Computed values

According to DFT-HSE06, interstitial zirconium diffusion in diamond-cubic Si [Fd3̄m, cubic] (q=+1, unpaired electrons: 3) (remark: If the spin changes on the way, to 1 unpaired electrons, the barrier in r2SCAN could be as low as 2.15 eV; If the spin changes on the way, to 1 unpaired electrons, the barrier in HSE06 could be as low as 2.20 eV) has an E_mig for 3D diffusion of 2.64 eV.
According to r2SCAN on a learned potential's paths, Va_O migration in Y₇ScO₁₂ [C2/c, monoclinic] (ion charge: -2, path: the easiest) has a migration barrier Em of 1.01 eV.
At the DFT-r2SCAN level, the (0001) surface plane of C14 ErMg₂ (top layer a half layer of Mg, then Er) shows a Δz of surface Mg (positive away from the slab center) of -0.15 Å.
According to DFT-HSE06, the (100) surface plane of Bi₂(SeO₃)₂(SeO₄) [C2/c, monoclinic] (top layer O, then O and Bi, from the bulk band edges) has a conduction band minimum below the vacuum level of 2.97 eV.
According to DFT-r2SCAN, the (010) surface plane of BiMg₂VO₆ [Cmcm, orthorhombic] (top layer 2 O, then V) has a Δz of surface O (positive away from the slab center) of -0.36 Å.
At the DFT-r2SCAN level, a random alloy of Sc3.75Al0.25C3 [I-43d] shows a mixing energy of -14.3 meV atom⁻¹, a regular-solution coefficient of the mixing energy of -0.428 eV per shared site, a density of 3.79 g cm⁻³ and a volume in excess of the Vegard's law prediction of 1.0 %.
According to DFT-HSE06, Sb on Te's site in Ba4Nb2TeO12 [R3m] (remark: further charges may be stable) has a (+/-) charge transition level above the VBM of 0.88 eV and a (+/-) charge transition level below the CBM of 3.55 eV.
According to DFT-r2SCAN, the (101̄1) surface plane of BaZnGe [P6₃/mmc, hexagonal] (top layer a half layer of Ba, then Zn) has an isotropic part of the surface stress tensor (positive for tension) of 0.4 N/m.
At the r2SCAN with HSE06 band edges level, a dysprosium antisite on the niobium site (DyNb) in double perovskite Sr₂DyNbO₆ (remark: further charges may be stable) shows a luminescence band width at 300 K for capture of an electron by the defect with charge -1 of 0.57 eV.
According to r2SCAN with HSE06 band edges, zirconium replacing yttrium (ZrY) in LaYZn₂As₂O₂ [P4mm, tetragonal] has an emission FWHM at 300 K for hole capture in charge state 0 of 0.36 eV.
According to r2SCAN+rVV10 with HSE06 band edges, arsenic replacing antimony (AsSb) in Ba₂AgSb [Fm3̄m, cubic] (at the chemical potential limit most favorable to the defect) has a defect formation enthalpy with the Fermi energy at midgap of 0.25 eV.
According to r2SCAN+rVV10, the (011) surface of OsBr4 [Pbca] (ending in Br (out of OsBr3) over Br (out of OsBr3), OsBr2 (out of OsBr3), Br, OsBr2 (out of OsBr3) and Br) has a m_loc of the uppermost Os sites of 1.11 Bohr magnetons.
At the DFT-r2SCAN level, a dilute Mn solute in L12 TiAl3 [Pm-3m] (remark: it replaces Al; with a chemical potential of -0.22 eV for the replaced atom) shows an enthalpy of dissolution of the solute from its elemental form of -0.79 eV.
According to DFT-HSE06, the (110) surface plane of Cu₂HgSiTeS₃ [Cm, monoclinic] (top layer a half layer of Hg, then Te, from the bulk band edges) has an ionization potential of 5.01 eV.
According to DFT-r2SCAN, ZrP₂ [Pnma, orthorhombic] has a calculated E_gap of 0.00 eV.
At the r2SCAN with HSE06 band edges level, cobalt replacing silver (CoAg) in AgNO₃ [R3c, rhombohedral] (remark: further charges may be stable) shows an unpaired-spin count for q = +2 of 0.00, an unpaired-spin count for q = +1 of 3 and an unpaired-spin count for q = 0 of 2.
At the r2SCAN+rVV10 level, the (101) surface plane of AuI [P4₂/ncm, tetragonal] (top layer a half layer of Au, then I) shows a surface energy per unit area of 0.29 J m-2.
According to DFT-HSE06, an oxygen–zinc divacancy (VO–VZn) in B4 ZnO has a net spin magnetic moment ms at defect charge +2 of 2 Bohr magnetons, a net spin magnetic moment ms at defect charge +1 of 1 Bohr magnetons and a net spin magnetic moment ms at defect charge 0 of 0 Bohr magnetons.
At the r2SCAN+rVV10 with HSE06 band edges level, a vacant phosphorus site (VP) in Ca₆Sb₂AsP [P2₁/c, monoclinic] (remark: further charges may be stable) shows a zero-phonon line (ZPL) for electron capture at q = +2 of 0.92 eV, a Franck-Condon shift dFC for capture of an electron by a center of charge +2 of 0.36 eV, an average phonon energy for electron capture in charge state +2 of 21 meV, a HR factor S, lower limit (e⁻ capture, charge state +2) of 16.8, a classical barrier for nonradiative electron capture in the +2 charge state of 0.22 eV and a PL peak position for radiative electron capture by the +2 charge state of 0.56 eV.
According to r2SCAN with HSE06 band edges, a native zirconium interstitial (Zrᵢ) in Ba₂Zr₇O₁₆ [R3̄, rhombohedral] (remark: further charges may be stable) has a (+/0) charge transition level above the VBM of 4.58 eV and a donor ionization energy (+/0) of 0.84 eV.
According to DFT-r2SCAN, the (110) surface plane of Cu₂InAlS₄ [I4̄, tetragonal] (top layer S, then CuAl, from the bulk band edges) has an ionization potential of 5.49 eV.
According to DFT-r2SCAN, silicon replacing zirconium paired with a vacant oxygen site (SiZr–VO) in monoclinic ZrO₂ [P2₁/c, monoclinic] has a metastable (2+/+) charge transition level above the VBM of 3.41 eV and a metastable (+/0) charge transition level above the VBM of 3.24 eV.
According to r2SCAN+rVV10 with HSE06 band edges, Se on Hg's site in HgZn3Se4 [Pmn21] (remark: further charges may be stable) has an emission FWHM at 300 K for hole capture in charge state -2 of 0.37 eV.
According to r2SCAN with HSE06 band edges, S vacancy in Ca2P2S6 [P21/c] (site 4e at 0.27 0.69 0.95) (remark: further charges may be stable) has a (2+/+) charge transition level above the VBM of 0.49 eV, a (2+/+) charge transition level below the CBM of 3.74 eV, a (+/0) charge transition level above the VBM of 0.84 eV and a donor ionization energy (+/0) of 3.39 eV.